Computed values

At the ωB97M-V//ωB97X-D3(BJ) level, the gas-phase fragmentation [CoO(OH)]⁺ → [CoO]⁺ + OH (remark: not checked against measurements; a ground state's spin is unsure; spin-contaminated) shows an energy change on dissociation at 0 K of 2.06 eV.
According to HSE06 hybrid DFT, Mg on Al's site in α-Al2O3 (R-3c) (charge 0, spin 1/2, about C1 symmetry, nucleus: Mg with 6 O at 1.90 to 2.34 Å, part of the defect, 2.34 Å from the atom with the most spin) has a ²⁵Mg nuclear quadrupole coupling constant of 8.76 MHz, a η of 0.13, a Voronoi atomic spin population ρ of 0.004 electrons, a PAW-sphere s spin population of the atom of -0.001 electrons and a d-projected spin magnetization within the atom's PAW sphere of 0.001 electrons.
According to ωB97X-D3(BJ), the transition state of the gas-phase ligand exchange TiCl4 + SiH2I2 → TiCl3I + SiH2ClI (singlet path) has a length of the forming Si–Cl bond of 2.28 Å and a MBO(Si···Cl) for the bond being formed of 0.70.
According to scalar-relativistic r²SCAN, an isolated pair of neutral Sn and Ba atoms (lowest electronic state found) has an energy of the highest occupied orbital at an internuclear distance of 2.4 Å of -2.98 eV, an energy of the highest occupied orbital at an internuclear distance of 2.6 Å of -2.91 eV and an energy of the highest occupied orbital at an internuclear distance of 2.8 Å of -2.67 eV.
According to r2SCAN meta-GGA, an O atom (neighbours Ga at 1.82 Å (which has 4 O), Zn at 2.00 Å (4 O), Zn at 2.09 Å (5 O), Ga at 2.14 Å (5 O); 3.15 Å from the defect) at an O vacancy holding two H (charge 0; as two H on metals; the missing O was bonded to 2 Ga and 1 Zn; nearest metals Ga at 1.8 Å, Zn at 2.0 Å, Zn at 2.5 Å, Zn at 2.6 Å and Zn at 3.5 Å) in a-GaZnO (Ga:Zn = 1:2) (remark: not checked against measurements; a learned potential made the glass; includes a lasting rearrangement of the glass; with the core hole its sign may differ) has an initial-state O 1s core-level shift (CLS) from the mean O binding energy in the defect-free film of 0.01 eV and a change in the atom's initial-state O 1s binding energy on introducing the defect of -0.63 eV.
According to RPBE//r²SCAN+rVV10, the etch step *WO2 + *O → WO3(g) (the W is an adatom, and takes O from the terrace) on W(110) with 8.0 O per nm² on its terrace (1.13 nm² cell) (remark: not checked against measurements; a higher saddle may lie on the way) has a barrier height of 0.78 eV, an E_a,rev (from the adsorbed products) of 0.70 eV and an overall barrier including desorption (largest rise from any state to a later one) of 3.76 eV.
According to r2SCAN meta-GGA, Mo diffusion by exchange with a vacancy in Ti2N (P42/mnm) (substitutional on the Ti site, paired with V_Ti) (remark: not checked against measurements; activation energies built on it missed their lab check) has a migration barrier in all three dimensions of 3.26 eV and a highest saddle-point energy for solute jumps, relative to the most stable solute–vacancy pair of 3.26 eV.
According to RPBE on r²SCAN+rVV10 geometries, t-BaTiO3(001) (space group P4mm) between VN(001) electrodes in short circuit (17 cation planes thick, ending in TiO2, rock-salt VN strained to fit the film, abrupt single-domain model) (remark: not checked against measurements; carriers spilled into the film in r2SCAN+rVV10, so barriers and fields reflect a pinned band edge, not the interface) has a through-thickness electric field in the film (positive along P, negative against it) of -0.3 MV/cm.
At the LC-ωPBE-D3(BJ)/SMD//B3LYP-D4 level, aqueous-phase Si–Cl cleavage through NH3 attack on a Si(SiH3)3–Cl cluster representing silicon after halogen etching (extra explicit waters: 3, etchant: 1 M, mechanism: associative) (remark: this method missed its lab check; the change with temperature is unreliable; rough, as its top isn't a saddle) shows a per-bond log10 TST rate (rate in s⁻¹) for 1 M etchant at T = 80 °C of 4.3.
According to r2SCAN meta-GGA, Li on Ga's site next to a vacancy of N in wurtzite GaN (P63mc) (net spin 1 μB at charge 0 and 0 μB at charge -1, in a metastable form at charge -1) (remark: one charge is never the lowest (negative U)) has a configuration-coordinate difference ΔQ between the q = 0 and q = -1 equilibrium geometries of 3.56 amu^½ Å and a largest shift in atomic position between the relaxed 0 and -1 charge states of 0.25 Å.
At the r²SCAN+rVV10 level, the reaction Zr* + F* + SiCl4(g) → ZrCl* + SiFCl3(g) at a top Zr atom (originally bonded to already come out onto the surface, 6.4 Å from its site, and has 6 F) on fluorinated m-ZrO2(-111), F areal density 18.0 × 10¹⁴ cm⁻² (rebuilt surface geometry, in-plane cell area 1.33 nm²) (remark: not checked against measurements; the surface has many rebuilt forms, and lower ones may exist; the surface is metastable, as it has a lower form) shows an energy change on ligand uptake of -0.32 eV.
According to RPBE//r²SCAN+rVV10, the reaction H(surface) + 1/2 F2(g) → F(surface) + 1/2 H2(g) on Si(100) 2×1 with both atoms of every dimer bearing one H, and F in place of 3.4 H per nm² (1.18 nm^2 surface supercell) (remark: r2SCAN+rVV10 missed its lab check on metals) has a coverage-averaged reaction energy, 0 → this coverage of -3.54 eV.
At the r2SCAN meta-GGA level, an O atom (bonded to 1 In and 3 Zn at 1.93 to 2.09 Å) in a-InZnO (In:Zn = 1:3) (pristine structure from quench run 1) (remark: such values missed their lab check; a learned potential made the glass) shows a C_Q (e²qQ/h) of ¹⁷O of -2.17 MHz and a quadrupole asymmetry parameter η of 0.64.
At the r2SCAN meta-GGA level, diffusion of the P_{Si}-V_{Si} complex in fluorite-type CoSi2 (path: the lowest for long-range travel) (remark: not checked against measurements) shows a migration energy ΔE_m of 2.30 eV, a migration volume (positive if pressure raises the barrier) of 3.4 Å^3, a dE_m/dε for in-plane biaxial strain, (001) plane (ε > 0 in tension, min. over orientations) of -213 meV/%, a dE_m/dε for in-plane biaxial strain, (001) plane (ε > 0 in tension, max. over orientations) of 57 meV/%, a smallest signed change in migration barrier per unit tensile strain over all orientations, uniaxial stress along [100] of -67 meV/% and an upper limit over orientations of the slope of hopping barrier versus tensile strain, uniaxial loading along [100] of 102 meV/%.
At the r²SCAN+rVV10 level, one sodium atom on an unsupported 1H-MoSe2 monolayer with two neighbouring columns of selenium removed (at the highest point of the minimum-energy path through the sheet) shows an atom–sheet distance, measured from the sheet's mid-plane of 0.00 Å, a Na Bader charge of 0.79 e, a Hirshfeld magnetic moment of Na of 0.05 Bohr magnetons, a spin moment of the whole cell (N↑ − N↓) of 1 Bohr magnetons, a minimum Na–Mo distance of 2.51 Å and a minimum Na–Se distance of 2.91 Å.
At the HSE06 hybrid DFT level, intact Si–O bond near the amorphous HfO2/amorphous SiO2 interface (1.3 Å into the amorphous SiO2 from interface 1, total charge 0, reaction: Si-O + H2 → Si-H + H-O) (remark: one path at one site in one model; the products have a lower arrangement; not checked against measurements) shows a reverse activation energy of 1.03 eV and a total-energy change from initial to final state of 2.95 eV.